Relaxed structures from a DFT study of the aqueous half-reaction [Cu(C6H5O)(H2O)5]⁺ + e⁻ ⇌ [Cu(C6H5O)(H2O)2] + 3 H2O; ligand, in any protonation state: phenolate

They can include metastable forms and fragments. Learned potentials proposed many of the starting structures.

A dissolved species (6 C, 1 Cu, 7 H and 2 O atoms, singlet), relaxed in B3LYP-D4 in a continuum of water:
16
pbc="F F F"
Cu -0.513 -2.701 0.157
O -0.621 -1.244 -0.975
C -0.249 0.002 -0.675
C -0.408 1.025 -1.641
C -0.031 2.339 -1.361
C 0.516 2.682 -0.117
C 0.68 1.678 0.846
C 0.305 0.36 0.576
H -0.835 0.764 -2.613
H -0.167 3.109 -2.127
H 0.81 3.712 0.098
H 1.105 1.923 1.824
H 0.436 -0.42 1.334
O -0.49 -4.311 1.208
H 0.393 -4.675 1.393
H -0.932 -4.242 2.073

A dissolved species (6 C, 1 Cu, 7 H and 2 O atoms, singlet), relaxed in B3LYP-D4 in a continuum of water:
16
pbc="F F F"
Cu -1.868 0.099 1.958
O -0.424 -0.86 1.316
C 0.288 -0.548 0.231
C 0.001 0.574 -0.58
C 0.772 0.862 -1.709
C 1.852 0.046 -2.067
C 2.147 -1.07 -1.271
C 1.382 -1.366 -0.141
H -0.843 1.217 -0.307
H 0.524 1.738 -2.316
H 2.454 0.274 -2.95
H 2.986 -1.721 -1.533
H 1.617 -2.238 0.475
O -3.37 1.06 2.677
H -4.228 0.607 2.607
H -3.289 1.326 3.61

A dissolved species with 12 outer waters (6 C, 1 Cu, 31 H and 14 O atoms, singlet), relaxed in B3LYP-D4 in a continuum of water:
52
pbc="F F F"
Cu 1.06 0.391 0.542
O 1.077 1.341 -1.057
C 1.831 2.417 -1.349
C 1.68 3.043 -2.604
C 2.45 4.161 -2.934
C 3.383 4.68 -2.027
C 3.535 4.062 -0.78
C 2.77 2.943 -0.441
H 0.952 2.639 -3.312
H 2.319 4.632 -3.912
H 3.983 5.555 -2.289
H 4.258 4.454 -0.059
H 2.889 2.46 0.534
O 0.944 -0.725 2.073
H 1.174 -1.655 1.772
H 0.004 -0.767 2.403
O -4.627 1.896 0.737
H -4.049 1.098 0.645
H -4.772 1.995 1.69
O 0.946 -0.686 -2.818
H 0.994 0.108 -2.22
H 0.245 -0.479 -3.454
O 0.293 -2.879 -1.357
H 0.53 -2.076 -1.896
H 0.44 -3.635 -1.945
O 1.583 -3.081 1.064
H 1.159 -3.813 1.577
H 1.131 -3.059 0.185
O 0.203 -4.972 2.482
H -0.663 -4.494 2.462
H 0.454 -5.004 3.417
O -2.307 -2.819 -0.36
H -1.399 -2.827 -0.743
H -2.521 -1.866 -0.225
O -1.605 1.464 -1.486
H -1.95 2.321 -1.149
H -0.625 1.495 -1.361
O -2.097 -3.498 2.225
H -2.206 -3.326 1.245
H -2.927 -3.904 2.517
O -2.842 -0.169 0.303
H -2.289 0.392 -0.303
H -2.355 -0.249 1.152
O -1.636 -0.864 2.752
H -1.865 -1.828 2.704
H -1.943 -0.554 3.617
O -2.883 3.703 -0.41
H -3.534 3.139 0.075
H -2.366 4.142 0.283
O 4.094 -1.918 0.696
H 3.239 -2.376 0.855
H 3.842 -1.006 0.486

A dissolved species with 12 outer waters (6 C, 1 Cu, 33 H and 15 O atoms, singlet), relaxed in B3LYP-D4 in a continuum of water:
55
pbc="F F F"
Cu 0.761 0.959 -0.449
O 0.534 2.637 -1.325
C 0.748 3.839 -0.763
C 0.449 5.01 -1.493
C 0.662 6.27 -0.931
C 1.178 6.399 0.365
C 1.479 5.242 1.093
C 1.268 3.976 0.54
H 0.045 4.912 -2.504
H 0.422 7.164 -1.514
H 1.343 7.388 0.8
H 1.883 5.322 2.106
H 1.503 3.071 1.108
O 0.799 -0.561 0.738
H 0.682 -1.46 0.318
H 1.537 -0.65 1.402
O 1.04 -0.26 -2.542
H 1.455 0.432 -3.1
H 1.655 -1.028 -2.477
O 2.452 -2.585 -2.078
H 3.272 -2.445 -1.581
H 1.782 -2.843 -1.4
O -1.679 -0.389 -2.735
H -0.692 -0.392 -2.728
H -1.912 0.536 -2.487
O 0.406 -2.983 -0.3
H 0.283 -3.535 0.507
H -0.493 -2.907 -0.704
O -2.585 -2.944 1.462
H -1.816 -3.517 1.681
H -2.501 -2.776 0.495
O 1.653 2.176 -3.719
H 1.252 2.451 -2.85
H 2.562 2.508 -3.693
O -0.181 -4.235 2.088
H 0.13 -3.665 2.834
H -0.037 -5.152 2.363
O -2.036 2.296 -2.087
H -2.194 2.813 -2.891
H -1.088 2.476 -1.846
O -2.139 -2.56 -1.247
H -2.05 -1.716 -1.774
H -2.54 -3.207 -1.846
O 2.574 -0.925 2.703
H 3.302 -1.524 2.474
H 1.948 -1.469 3.241
O -1.309 -0.74 2.614
H -1.861 -1.454 2.219
H -0.646 -0.545 1.916
O 0.511 -2.293 3.9
H 0.385 -2.38 4.857
H -0.212 -1.69 3.576
O -4.976 -4.181 2.065
H -4.897 -5.098 1.764
H -4.11 -3.767 1.834
